First-principles data

Q: What does r2SCAN-D4//ωB97X-D3(BJ) give for the gas-phase dissociative electron attachment e⁻ + CrO2F → CrO2⁻ + F (remark: not checked against measurements; the double hybrid and the other functionals disagree)?
A: The thermochemical threshold energy at 0 K is 2.86 eV.

Q: What does r2SCAN-D4//ωB97X-D3(BJ) give for the dissociation of an isolated PtBr(CO) molecule into Pt(CO) and Br⁻ upon capture of a free electron (remark: not checked against measurements; includes a large, rough spin-orbit shift)?
A: The thermochemical threshold energy at 0 K is -0.64 eV.